Simulation summary

[optB88-vdW//rev-vdW-DF2] *CF2C(O)O → *CFC(O)O + *F over Cu(111) (remark: the same calculation in rev-vdW-DF2 missed its lab check): energy barrier for the surface reaction from the adsorbed initial state = 0.66 eV
[rev-vdW-DF2] CCCC* -> CCC* + C* at the Si-terminated tetragonal MoSi2 (112) surface (remark: not checked against measurements; the surface itself rearranges): ΔE of reaction with adsorbates at infinite separation = 0.42 eV
[DLPNO-CCSD(T)/CBS//B3LYP-D4 plus ωB97M-V/SMD solvation] aqueous-phase reaction between S(O)2(OH)(OOH) and SiH2(SiH3)2 forming H2SO4 and SiH(OH)(SiH3)2, purely implicit solvation in pure water, undissociated molecules at 1 M (remark: checked against only a few measurements): ΔG at 25 °C = -429.4 kJ/mol
[HSE06-D3(BJ)//r2SCAN+rVV10] clean Si(001)-2×1, reaction SiH3Cl(g) → SiH3* + Cl* (dissociative adsorption; the two halves go to facing atoms of two dimer rows) at whichever two nearby dimer atoms give the lowest path (bare Si and bare Si), 2.36 nm² cell (remark: not checked against measurements; a state with two lone dangling bonds may have a lower, spin-polarized form): energy of reaction, from isolated reactants to product = -2.11 eV
[ωB97X-D3(BJ)] gaseous TaF5(NCMe)⁻, doublet, anion of: (acetonitrile)pentafluorotantalum: largest F–Ta–N bond angle = 179 degrees
[r2SCAN+rVV10] HF on Cl-terminated Si0.5Ge0.5(100)-(2×1), with one Cl per dimer atom, not dissociated, surface concentration 0.82E14 cm-2 (remark: one random arrangement of the alloy): adsorption-induced deformation energy of the surface = 0.05 eV, deformation energy of the adsorbate = 0.02 eV, interaction energy of the deformed adsorbate and surface = -0.48 eV, nonlocal dispersion contribution to the adsorption energy = -0.12 eV, ΔZPE of adsorption = 0.06 eV, highest normal-mode wavenumber of the adsorbate in the harmonic approximation = 3533 cm-1
[r2SCAN molecular dynamics] bare (111) face of Pt, one impact of a neutral 6.8 eV Xe atom, incident angle 30° (0° = normal), undeflected path 0.97 Å from one Pt and 1.60 Å from a second, both in the top layer, sample at 0 K, depths referenced to the topmost host atom, negative outward (remark: one trajectory, not a mean): rise in potential energy 1.3 fs into the simulation = -0.07 eV, rise in potential energy 24 fs into the simulation = -0.11 eV, rise in potential energy 44.4 fs into the simulation = -0.05 eV, rise in potential energy 65.1 fs into the simulation = 0.47 eV, rise in potential energy 88.9 fs into the simulation = 3.68 eV, rise in potential energy 94 fs into the simulation = 3.62 eV
[HISS] vacant O site near the junction of HfO2 with the (001) surface of Si, 3.2 Å into the amorphous HfO2 from interface 2, the lower (001) face of Si against HfO2, at a site bonded to 3 Hf, Fermi level at the VBM of Si, against O2 molecules (remark: one site in one model; not converged with the cell's size; a lower structure may be missing; not checked against measurements): defect formation energy in charge state +2 = 5.36 eV
[HSE06 on r2SCAN geometries] indium monophosphide (space group F-43m, #216), CTB on (111), rotational twin, periodic images 34 Å apart (remark: not checked against measurements): calculated energy gap Eg of the pristine crystal (no fault) = 1.350 eV
[optB88-vdW//rev-vdW-DF2] the reaction BHF2* → BF2* + H* on Mo(321) (remark: the same calculation in rev-vdW-DF2 missed its lab check): energy barrier for the surface reaction from the adsorbed initial state = 0.21 eV, apparent activation barrier, referenced to the gas-phase reactant = -0.94 eV
[r2SCAN+rVV10] freestanding (210)-oriented film of rocksalt MgO (Fm-3m, 16 cation layers thick), cell: 2×1, cell area: 39 Å², H2O uptake: 4 per face per cell (remark: not checked against measurements): bulk-referenced out-of-plane strain between cation planes 7 and 8 (labeled from the surface, two-face average) = -0.3 %, bulk-referenced out-of-plane strain between cation planes 8 and 9 (labeled from the surface, two-face average) = 0.2 %
[r2SCAN-D4/SMD//B3LYP-D4] aqueous-phase attack of the OH⁻ ion that cleaves the Si–N bond of Si(NHSiH3)2(NH2)-NH2 (a cluster representing silicon nitride), 3 extra explicit H2O, [etchant] = 1 M, associative pathway (remark: this method missed its lab check; ωB97M-V's Si-N barriers are far below those from measured etch rates): Gibbs free energy barrier at 25 °C (largest rise from the reactants or any preceding minimum) = 56.6 kJ/mol, log10(k_Eyring/s⁻¹) per bond at 25 °C with 1 mol/L etchant = 2.9
[r2SCAN+rVV10] Y–Ce co-doped polar o-phase ZrO2 (Pca2_1) with Y on 6.25% and Ce on 3.12% of cation sites, compensated by vacancies on 1.56% of O sites, stress-free, one Zr29Y2CeO63 SQS, most favourable unconstrained ferroelectric reversal path identified in a cell of 32 f.u.: transition-state volume per cation = 34.51 Å^3, calculated band gap (at the transition state) = 2.2 eV
[PBEsol] β-Si3N4(0001) (NH2: 6.0 nm⁻², NH: 6.0 nm⁻²), band of the umbrella of CH3 bonded to N (4 modes per cell) at the reacting site after the step N-H* + HfCp(NMe2)3 → N-Hf(C5H5)(NMe2)2* + HNMe2, cell area 1.5 nm² (remark: such values missed their lab check in r2SCAN+rVV10; the product may have lower forms): intensity-weighted band center in the harmonic approximation = 1379 cm-1
[transition-state theory on r2SCAN+rVV10] amorphous SiO2 with 4.1×10¹⁴ OH/cm², reaction O-SiMe(OMe)2* + H2O → O-SiMe(OH)(OMe)* + MeOH (co-reactant's ligand exchange; following O-H* + SiMe(OMe)3 → O-SiMe(OMe)2* + MeOH; the grafted Si is bonded to one O of the surface), 1.45 nm² surface cell (remark: this method missed its lab check on barriers; one patch of a glass that a learned potential made): base-10 logarithm of the rate constant (s⁻¹) at 300 °C, with the adsorbed state as the initial state = 2.6, base-10 logarithm of the rate constant (s⁻¹) at 400 °C, with the adsorbed state as the initial state = 3.8
[r2SCAN-D4//ωB97X-D3(BJ)] electron-impact dissociative attachment of SbO2 gas forming SbO and O⁻ (remark: not checked against measurements): Eth (thermochemical, 0 K) = 1.78 eV
[harmonic transition-state theory on r2SCAN+rVV10//rev-vdW-DF2] the reaction Al(CH3CH(CH2)CH3)F* → AlF* + CH3CH(CH2)CH3* on Al-terminated Al3Ti(110) (remark: the same calculation in rev-vdW-DF2 missed its lab check on barriers): log10 of the forward rate constant in s⁻¹ at 200 °C = 6.2, log10 of the forward rate constant in s⁻¹ at 300 °C = 7.6, log10 of the forward rate constant in s⁻¹ at 400 °C = 8.6, log10 kb (s⁻¹ per site, unit coverages) at 300 °C = 13.1
[rev-vdW-DF2] reaction SiOC(CH3)(CHC(CH3)(O))* → acac* + Si* on Co/Si-terminated CoSi(100), acac: acetylacetonate (remark: this method missed its lab check): energy barrier for the surface reaction from the adsorbed initial state = 0.84 eV
[r2SCAN with spin–orbit coupling + Boltzmann transport with a constant relaxation time] Li2AuSn2 intermetallic (space group I41/amd, #141), r2SCAN-relaxed structure (remark: the same calculation in r2SCAN missed its lab check on Hall coefficients for a constant mean free path): ordinary Hall coefficient R0 at 295 K in a weak field parallel to a (negative for electron-like carriers) = 3.34 ×10⁻¹⁰ m³/C, 295 K low-field ordinary Hall coefficient (B along c, electrons negative, holes positive) = 1.18 ×10⁻¹⁰ m³/C, 295 K ordinary Hall coeff. (low field, avg. over directions, − for electrons, + for holes) = 2.62 ×10⁻¹⁰ m³/C
[ωB97X-D3(BJ)] gaseous NiCp(OH)⁺, doublet, cation of: (cyclopentadienyl)(hydroxo)nickel: distance from the Ni centre to the nearest ligand C atom = 2.017 Å, longest Ni–C distance from the central atom to a ligand = 2.156 Å, Ni-O internuclear distance = 1.684 Å, θ(Cp-Ni-O) = 152 degrees
[r2SCAN] amorphous InGaZnO4 (cooled at 3 K/ps), Zn atom (bonded to 5 O; 3.11 Å from the defect) at interstitial H (charge -1; as H on metal; nearest metals In at 1.9 Å, In at 2.0 Å, Ga at 2.7 Å, Ga at 2.8 Å and Zn at 3.0 Å) (remark: not checked against measurements; a learned potential made the glass; usually not the lowest form at this charge; without the cell's charged background, about 0.2 eV higher per unit of positive charge; with the core hole its sign may differ): initial-state Zn 1s binding energy relative to the average for zinc in the defect-free film = 0.16 eV, initial-state zinc 1s core-electron binding energy minus that of the same atom without the defect = 0.11 eV
[CCSD(T)//ωB97X-D3(BJ)] gas-phase dissociation InMeBr2 → InBr2 + CH3 (remark: not checked against measurements): bond cleavage energy at 0 K = 2.62 eV
[ωB97M-V/SMD//B3LYP-D4] aqueous cleavage of the Ge-F bond of [GeF5-F]²⁻ by water (helped by HF), 3 additional explicit water molecules, 1 M etchant, dissociative pathway (remark: this method missed its lab check; continuum solvation is poor at so high a charge): electronic energy ΔE of the prereaction complex referenced to the free reactants = -50.9 kJ/mol, electronic energy of the first transition state relative to the separated reactants (Ge-F breaks and H transfer) = 31.1 kJ/mol, electronic energy of the intermediate relative to the separated reactants (with the bond broken and nothing in its place) = 27.7 kJ/mol, electronic energy of the product complex relative to the isolated reactants = -34.2 kJ/mol
[ωB97M-V//ωB97X-D3(BJ)] the gas-phase dissociation SeHBr → SeH + Br (remark: not checked against measurements): bond cleavage energy at 0 K = 1.99 eV
[binary-encounter-Bethe (BEB) theory on Hartree-Fock orbitals with an ωB97M-V threshold] gaseous SnH2I2, name: dihydridodiiodotin (remark: not checked against measurements): Maxwell-averaged electron ionisation rate coefficient ⟨σv⟩ at Te = 2 eV = 7.2e-16 m³/s, Maxwell-averaged electron ionisation rate coefficient ⟨σv⟩ at Te = 3 eV = 5.4e-15 m³/s, Maxwell-averaged electron ionisation rate coefficient ⟨σv⟩ at Te = 5 eV = 3.1e-14 m³/s, Maxwell-averaged electron ionisation rate coefficient ⟨σv⟩ at Te = 10 eV = 1.3e-13 m³/s
[HSE06 ΔSCF on r2SCAN+rVV10 geometries] amorphous Al2O3 with 7.2 F per nm², surface F atom (bonded to Al, and to Hf of the adsorbate; 0.2 Å below the adsorbate-free surface's top heavy atom) beside intact adsorbed HfCl4, coverage 0.90 per nm² (remark: its lab check passed, but had no case like this; one small patch, and a learned potential made the glass; the surface is metastable, as it has a lower form; at best metastable, as a reacted form is lower): EB(F 1s) (adsorbate-free surface E_vac = 0, calibrated to one experimental line) = 692.56 eV
[LC-ωPBE-D3(BJ)/SMD//B3LYP-D4] aqueous-phase reaction between H2O2 and SiCl(SiH3)3 forming HCl and Si(OOH)(SiH3)3, purely implicit solvation in pure water, undissociated molecules at 1 M (remark: checked against only a few measurements): ΔG at 25 °C = 40.0 kJ/mol
[PBE0-D3(BJ)] gas-phase reaction Al(iPr)3 → AlH(iPr)2 + propene (remark: not checked against measurements): ΔrH(298 K) = 111.8 kJ/mol, reaction entropy at 298 K and 1 bar = 176 J/(mol K)
[PBE0-D3(BJ)//ωB97X-D3(BJ)] reactant complex of the gas-phase reaction Si(CH3)3(NHSi(CH3)3) + Si(OH)(OSiH3)3 → Si(CH3)3(OSi(OSiH3)3) + Si(CH3)3(NH2), singlet; second reactant: a molecular model of a lone silanol; surface modeled: silica (remark: not checked against measurements): enthalpy relative to the separated reactants at 298 K = -48.5 kJ/mol
[transition-state theory on optB88-vdW//r2SCAN+rVV10] clean (100)-oriented TiN surface, reaction Mo(NtBu)2(NMe2)2 → Mo(NtBu)2(NMe2)* + NMe2* (Mo(NtBu)2(NMe2)2 = bis(tert-butylimido)bis(dimethylamido)molybdenum) at a full inhibitor layer of bis(dimethylamino)dimethylsilane (bound by SiMe2(NMe2)2 → SiC4H12N* + C2H6N*; 1.1 per nm²), less one molecule per cell,, 1.78 nm² supercell, gas pressure 10 Pa (remark: not checked against measurements; an unconfirmed saddle; with estimated vibrations): log10 of the net rate per site in s⁻¹ at 150 °C, ignoring competing reactions = -6.6, log10 of the net rate per site in s⁻¹ at 250 °C, ignoring competing reactions = -2.8, log10 of the net rate per site in s⁻¹ at 350 °C, ignoring competing reactions = -0.5
[r2SCAN] nickel monoaluminide (space group Pm-3m, #221), nickel-site tantalum (Ta_{Ni}): relaxation volume V_rel calculated with a supercell of 216 lattice sites = 12.7 Å^3, distance from the point-defect atom to the closest aluminum atom = 2.61 Å, net atomic charge of the Ta defect atom from Bader analysis = -1.58 e
[r2SCAN+rVV10//rev-vdW-DF2] reaction Pt(MeCp)(CH3)3(g) + SiH2Cl2(g) → PtSi(s) + cyclo[C(CH2)CHCHCHCH](g) + 3/2 C2H4(g) + 2 H2(g) + 2 HCl(g) (remark: this method missed its lab check, putting depositions too far uphill): E_elec(products) − E_elec(reactants) = 2.08 eV, Gibbs free energy of reaction at 200 °C and 1 bar partial pressure of each gas = -1.13 eV, Gibbs free energy of reaction at 300 °C and 1 bar partial pressure of each gas = -1.69 eV, Gibbs free energy of reaction at 400 °C and 1 bar partial pressure of each gas = -2.26 eV